DFT results

Q: What does PBEsol on HSE06 geometries give for a nitrogen interstitial defect (N_i) in monoclinic hafnium(IV) oxide (charge 0, spin 1/2, about C1 symmetry, nucleus: Hf with 7 O at 2.07 to 2.30 Å and 1 N at 2.21 Å, 2.21 Å from the atom with the most spin) (remark: the isotropic part lacks core polarization)?
A: The isotropic component of the ¹⁷⁷Hf hyperfine tensor is -10.4 MHz and the axial hyperfine constant b of hafnium-177 with A∥ = a + 2b is 0.22 MHz.

Q: What does r²SCAN on HSE06 geometries give for a hydrogen interstitial defect (H_i) in hafnium(IV) silicate (HfSiO4) (space group I41/amd) (charge 0, spin 1/2, about C2 symmetry, nucleus: Hf with 8 O at 2.11 to 2.26 Å, 4.14 Å from the atom with the most spin, mean of 2 alike) (remark: this charge is never the stable one; the isotropic part lacks core polarization)?
A: The isotropic component of the ¹⁷⁷Hf hyperfine tensor is 13.0 MHz and the axial hyperfine constant b of hafnium-177 with A∥ = a + 2b is 1.00 MHz.

Q: What does HSE06 give for interstitial N in HfZrO4 (space group Pc) (polar orthorhombic phase, Hf and Zr in alternate (001) planes, charge +2, spin 1/2, about C1 symmetry, nucleus: Hf with 7 O at 1.97 to 2.27 Å and 1 N at 2.37 Å, 2.37 Å from the atom with the most spin) (remark: the isotropic part lacks core polarization)?
A: The isotropic component of the ¹⁷⁷Hf hyperfine tensor is -9.07 MHz and the axial hyperfine constant b of hafnium-177 with A∥ = a + 2b is 2.32 MHz.